crystal, space group, system, expt., functional, remark, result
Zr2InSi, P63/mmc, -, -, MACE-MPA-0 (machine-learned potential), -, lowest optical-branch frequency at the BZ center (negative for an imaginary mode) 61.73 cm^-1
NbTi3O8, C2/m, uniaxial [100] strain of +2.4%, -, PBE, -, volume per atom 11 A^3/atom
CdZn2Te3, C2221, "+2.25% biaxial strain in the (100) plane, other dimensions held", -, r²SCAN, -, average nearest-neighbor distance ⟨d_NN⟩ 2.721 Å; minimum distance from Zn to its nearest neighbors 2.691 Å; maximum first-shell Zn–neighbour separation r_max 2.713 Å
Pb3SiGe4, P3m1, uniaxial [1-100] strain of +0.75%, -, PBE+rVV10L, -, density of states within about 0.2 eV of the Fermi energy 0.151 states/eV per atom
HfTi3Si4, Pm, +1.2% biaxial strain in the (001) plane, -, PBE, -, a 5.139 Å; length of lattice vector b 3.724 Å; unit cell dimension c 6.577 Å; mass density 5.731 g/cm^3; average nearest-neighbor distance ⟨d_NN⟩ 2.529 Å; minimum distance from Si to its nearest neighbors 2.432 Å
molybdenum phosphide (MoP), P-6m2, shear strain of +1.12% between the [1-100] and [11-20] directions, -, PBE, -, lowest optical-branch frequency at the BZ center (negative for an imaginary mode) 393.5 cm^-1
Ni6SiSe2, I4mm, -, -, PBE, -, volume per atom 13 A^3/atom
Sr2CoTeO6, I4/m, -, -, MACE-MPA-0 (machine-learned potential), -, volume per atom 13 A^3/atom
BaPbNb2O6, P4/mmm, -, -, vdW-DF-C09, -, density of states within about 0.2 eV of the Fermi energy 0.292 states/eV per atom
spinel V3O4, -, ε_biax = +2.4% in the (001) plane, -, rev-vdW-DF2, -, density of states within about 0.4 eV of the Fermi energy 0.826 states/eV per atom; spin polarisation of the electronic states near the Fermi level 61.16 %; maximum site-projected spin moment 2.072 μ_B
GeSb2Se2Te2, -, sheet, -, HSE06@PBE, doubtful, ionisation energy 6.2 eV
SmS, Fm-3m, -2% uniaxial strain along [110], unstrained SmS (Fm-3m): band gap = 0.2 eV, PBEsol, -, calculated bandgap energy 0.0 eV
AuAgSn8, C222, -, -, r²SCAN, -, density of states within about 0.2 eV of the Fermi energy 0.423 states/eV per atom
Hf6Co7Ga16, Fm-3m, -, -, PBE, -, a 12.03 Å
Sc3TaO7, Cmmm, -, -, PBE, doubtful, effective mass of electrons 0.88 m₀
rhombohedral lanthanum aluminate, -, -, -, PET-OMat-S+D3(BJ) (machine-learned potential), -, lowest optical-branch frequency at the BZ center (negative for an imaginary mode) -45.43 cm^-1